Calculated properties

TiAg7 (Fm-3m) by DFT (r2SCAN) (remark: the magnetic order is undecided) => maximum local magnetic moment 1.59 μ_B, saturation magnetic polarisation Js 0.00 T, unsigned degree of spin polarisation at EF 0.00 %, ferromagnetic stabilization energy relative to the lowest competing magnetic order 0.0 meV per magnetic atom
FeBaTe3 (P21/c, no. 14) by DFT (r2SCAN) => maximum local magnetic moment 3.18 μ_B, saturation magnetic polarisation Js 0.00 T, ferromagnetic stabilization energy relative to the lowest competing magnetic order -85 meV per magnetic atom
MnYSr2O5 (Pnma, no. 62) by r2SCAN+U => maximum local magnetic moment 3.23 μ_B, saturation magnetic polarisation Js 0.00 T, ferromagnetic stabilization energy relative to the lowest competing magnetic order -5 meV per magnetic atom
Li2Al2CrO5 (C2/m) by r2SCAN+U => maximum local magnetic moment 2.84 μ_B, saturation magnetic polarisation Js 0.00 T, ferromagnetic stabilization energy relative to the lowest competing magnetic order -568 meV per magnetic atom
CuY2O4 (Cmce, no. 64) by r2SCAN+U => maximum local magnetic moment 0.57 μ_B, saturation magnetic polarisation Js 0.00 T, ferromagnetic stabilization energy relative to the lowest competing magnetic order -157 meV per magnetic atom
ZnFe6 (R-3m, no. 166) by DFT (r2SCAN) (remark: the magnetic order is undecided) => maximum local magnetic moment 2.95 μ_B, saturation magnetic polarisation Js 2.26 T, unsigned degree of spin polarisation at EF 61 %, ferromagnetic stabilization energy relative to the lowest competing magnetic order 4 meV per magnetic atom
MnNa4O4 (Cmcm, no. 63) by r2SCAN+U => maximum local magnetic moment 2.43 μ_B, saturation magnetic polarisation Js 0.29 T, ferromagnetic stabilization energy relative to the lowest competing magnetic order 3 meV per magnetic atom
Sc2GaTiO6 (Ibca) by r2SCAN+U => maximum local magnetic moment 0.67 μ_B, saturation magnetic polarisation Js 0.00 T, ferromagnetic stabilization energy relative to the lowest competing magnetic order -10 meV per magnetic atom